Compound, Case, Method, Remark, Result
the reaction SiH3CH2CHCH2* → CH2CHCH2* + SiH3* on Si-terminated IrSi(011) (axes b < a < c), -, harmonic transition-state theory on optB88-vdW//rev-vdW-DF2, the same calculation in rev-vdW-DF2 missed its lab check on barriers; a pose with a barely broken bond is lower; it probably has a faster way to split, log10 of the forward rate constant in s⁻¹ (200 °C) -1.7; log10 of the forward rate constant in s⁻¹ (300 °C) 0.8; log10 of the forward rate constant in s⁻¹ (400 °C) 2.6
the reaction CH3O* → CH3* + O* on Ni-terminated δ-Ni2Si(100) (axes b < a < c), -, harmonic transition-state theory on RPBE//rev-vdW-DF2, -, "log10 of the forward rate constant in s⁻¹ (200 °C) -1.3; log10 of the forward rate constant in s⁻¹ (300 °C) 1.2; log10 of the forward rate constant in s⁻¹ (400 °C) 2.9; log10 of the backward rate constant in s⁻¹ (300 °C, per site at unit coverages) -1.5"
the reaction BHF* → BF* + H* on Mo(110), -, harmonic transition-state theory on r²SCAN+rVV10//rev-vdW-DF2, the same calculation in rev-vdW-DF2 missed its lab check on barriers, "log10 of the forward rate constant in s⁻¹ (200 °C) 12.8; log10 of the forward rate constant in s⁻¹ (300 °C) 12.8; log10 of the forward rate constant in s⁻¹ (400 °C) 12.8; log10 of the backward rate constant in s⁻¹ (300 °C, per site at unit coverages) 10.1"
reaction Ni(CH2CHCH2)(Cp)* + H* → Ni(CH2CHCH2)* + CpH* on Ni(111), -, harmonic transition-state theory on rev-vdW-DF2, "this method missed its lab check on barriers; the path may rise further; a lower path, on which other bonds change too, may exist; only an estimate, as no saddle converged", "log10 of the forward rate constant in s⁻¹ (200 °C, per site at unit coverages) 7.3; log10 of the forward rate constant in s⁻¹ (300 °C, per site at unit coverages) 8.1; log10 of the forward rate constant in s⁻¹ (400 °C, per site at unit coverages) 8.7; log10 of the backward rate constant in s⁻¹ (300 °C, per site at unit coverages) 1.7"
the reaction H2* + Cl* → HCl* + H* on Si-terminated C49-TiSi2(021) (axes a < c < b), -, harmonic transition-state theory on optB88-vdW//rev-vdW-DF2, the same calculation in rev-vdW-DF2 missed its lab check on barriers, "log10 of the forward rate constant in s⁻¹ (200 °C, per site at unit coverages) -5.2; log10 of the forward rate constant in s⁻¹ (300 °C, per site at unit coverages) -2.6; log10 of the forward rate constant in s⁻¹ (400 °C, per site at unit coverages) -0.8; log10 of the backward rate constant in s⁻¹ (300 °C, per site at unit coverages) 7.7"
bond scission of adsorbed CHC that gives C2* and H* on iridium (211), -, harmonic transition-state theory on rev-vdW-DF2, this method missed its lab check on barriers, "log10 of the forward rate constant in s⁻¹ (200 °C) 3.0; log10 of the forward rate constant in s⁻¹ (300 °C) 4.9; log10 of the forward rate constant in s⁻¹ (400 °C) 6.1; log10 of the backward rate constant in s⁻¹ (300 °C, per site at unit coverages) 5.4"
the reaction CH3C(C)C(C)CH2* + O* → CH2C(C)C(C)CH2* + OH* on Ru(0001), -, harmonic transition-state theory on optB88-vdW//rev-vdW-DF2, the same calculation in rev-vdW-DF2 missed its lab check on barriers, "log10 of the forward rate constant in s⁻¹ (200 °C, per site at unit coverages) -3.4; log10 of the forward rate constant in s⁻¹ (300 °C, per site at unit coverages) -0.6; log10 of the forward rate constant in s⁻¹ (400 °C, per site at unit coverages) 1.4; log10 of the backward rate constant in s⁻¹ (300 °C, per site at unit coverages) 6.1"
the reaction CH2NCH* → CHNCH* + H* on Si-terminated CoSi2(111), -, harmonic transition-state theory on RPBE//rev-vdW-DF2, -, "log10 of the forward rate constant in s⁻¹ (200 °C) 9.9; log10 of the forward rate constant in s⁻¹ (300 °C) 10.5; log10 of the forward rate constant in s⁻¹ (400 °C) 10.9; log10 of the backward rate constant in s⁻¹ (300 °C, per site at unit coverages) 9.3"
the reaction C2H5* → C2H4* + H* on Al/Rh-terminated RhAl(110), -, harmonic transition-state theory on optB88-vdW//rev-vdW-DF2, the same calculation in rev-vdW-DF2 missed its lab check on barriers, "log10 of the forward rate constant in s⁻¹ (200 °C) 6.9; log10 of the forward rate constant in s⁻¹ (300 °C) 7.8; log10 of the forward rate constant in s⁻¹ (400 °C) 8.5; log10 of the backward rate constant in s⁻¹ (300 °C, per site at unit coverages) 3.8"
H loss from CH2CH* to give C2H2* and H* on the Si-terminated (10-11) facet of hexagonal-phase MoSi2, -, harmonic transition-state theory on optB88-vdW//rev-vdW-DF2, "the same calculation in rev-vdW-DF2 missed its lab check on barriers; the saddle has no imaginary mode on a rigid slab; the barrier may be too low, as DFT didn't follow the whole path", "log10 of the forward rate constant in s⁻¹ (200 °C) 5.6; log10 of the forward rate constant in s⁻¹ (300 °C) 6.9; log10 of the forward rate constant in s⁻¹ (400 °C) 7.8; log10 of the backward rate constant in s⁻¹ (300 °C, per site at unit coverages) 4.9"
reaction Ni(tmeda)* → Ni(CH3N(CH3)CH2CHN(CH3)CH3)* + H* on Al/Ni-terminated NiAl(110), tmeda: tetramethylethylenediamine, harmonic transition-state theory on RPBE//rev-vdW-DF2, "the barrier may be too low, as DFT didn't follow the whole path", "log10 of the forward rate constant in s⁻¹ (200 °C) 4.0; log10 of the forward rate constant in s⁻¹ (300 °C) 5.7; log10 of the forward rate constant in s⁻¹ (400 °C) 6.9; log10 of the backward rate constant in s⁻¹ (300 °C, per site at unit coverages) 9.5"
NH* dissociation to H* and N* on the Co(0001) surface, -, harmonic transition-state theory on r²SCAN+rVV10//rev-vdW-DF2, the same calculation in rev-vdW-DF2 missed its lab check on barriers, "log10 of the forward rate constant in s⁻¹ (200 °C) -1.3; log10 of the forward rate constant in s⁻¹ (300 °C) 1.3; log10 of the forward rate constant in s⁻¹ (400 °C) 3.1; log10 of the backward rate constant in s⁻¹ (300 °C, per site at unit coverages) 3.9"